Simulation summary

| formula | symmetry | case | functional | remark | E_surf [J/m²] |
|---|---|---|---|---|---|
| Cd4 Hg1 S4 Se1 | Cm, monoclinic | (0 1 0) surface plane, 4.2 Å thick | r2SCAN+rVV10 | - | 0.44 |
| Cd5 S1 Se2 Te2 | Cm, monoclinic | (0 1 0) surface plane, 8.8 Å thick | DFT-HSE06 | - | 0.26 |
| ordered Hf0.5Zr1.5S3 | C2/m, monoclinic | (0 1 0) surface plane, 21.3 Å thick | DFT-HSE06 | doubtful: it includes the strain energy of another functional's geometry | 0.65 |
| HfFeP | Pnma | (100) surface, 9.3 Å film | MS-PBEl | doubtful: it includes the strain energy of another functional's geometry | 2.44 |
| CsRbSb2S4 | C2 | (100) surface, 7.9 Å film | PET-OMat-S+D3(BJ) (machine-learned potential) | - | 0.23 |
| Ag3 Sc2 | I4/mmm, tetragonal | (1 1 0) surface plane, 9.8 Å thick | DFT-HSE06 | doubtful: it includes the strain energy of another functional's geometry | 1.18 |
| Mg1 Pd2 Sc3 | P4/mmm, tetragonal | (1 1 0) surface plane, 7.1 Å thick | r2SCAN+D3(BJ)-ATM | - | 1.41 |
| ordered In0.5Ga0.5Te | I4/mcm, tetragonal | (1 0 1) surface plane, 10.4 Å thick | DFT-PBEsol | - | 0.40 |
| Cd1 Hg4 Se1 Te4 | Imm2, orthorhombic | (0 1 0) surface plane, 9.1 Å thick | TM | doubtful: it includes the strain energy of another functional's geometry | 0.18 |
| Nb1 Sc2 Zn1 | P4/mmm, tetragonal | (1 1 0) surface plane, 8.7 Å thick | DFT-r2SCAN | - | 1.31 |
| F6 Ga1 Y1 | Fm-3m, cubic | (0 0 1) surface plane, 16.2 Å thick | r2SCAN+D3(BJ)-ATM | - | 0.76 |
| Ge2 Sc1 | Cmcm, orthorhombic | (1 0 0) surface plane, 7.7 Å thick | PET-OMat-S (machine-learned potential) | - | 1.27 |
| Ge2 Ni1 Ti1 | P4/nmm, tetragonal | (1 0 1) surface plane, 10.1 Å thick | AM05 | doubtful: it includes the strain energy of another functional's geometry | 1.80 |
| MnRhNiGa | F-43m | (110) surface, 8.3 Å film | DFT-HSE06 | doubtful: it includes the strain energy of another functional's geometry | 1.75 |
| Co1 Cu1 Sn4 | P4/mmm, tetragonal | (1 0 1) surface plane, 7.2 Å thick | DFT-r2SCAN | doubtful: the cells may be in different spin or electronic states, so their differences needn't come from the stated change | 0.60 |
| Au4CuGa | Cmmm | (010) surface, 10.9 Å film | HISS+SOC | doubtful: it includes the strain energy of another functional's geometry | 0.95 |
| La2 O1 Se2 | Cmc21, orthorhombic | (1 0 0) surface plane, 6.2 Å thick | DFT-PBEsol | - | 0.90 |
| ordered SrSe0.8Te0.2 | I4/m, tetragonal | (1 0 0) surface plane, 19.9 Å thick | DFT-r2SCAN | - | 0.55 |
| Au3 Cu1 Pd2 Sn6 | C2/m, monoclinic | (1 1 0) surface plane, 4.1 Å thick | DFT-HSE06 | doubtful: it includes the strain energy of another functional's geometry | 0.73 |
| Au1 I2 Rb3 | I4/mmm, tetragonal | (1 0 0) surface plane, 5.1 Å thick | r2SCAN+D4 | - | 0.19 |
| UGe3 | Pm-3m | (111) surface, 4.8 Å film | PBEsol+SOC | - | 1.46 |
| MnPt2Sn4 | R-3m | (0001) surface, 9.1 Å film | DFT-PBEsol | - | 0.68 |
| Ag3 F2 S1 | Immm, orthorhombic | (0 1 0) surface plane, 7.3 Å thick | MS-B86bl | doubtful: it includes the strain energy of another functional's geometry | 0.16 |
| Cs2SbOF5 | I4mm | (100) surface, 6.3 Å film | DFT-HSE06 | - | 0.10 |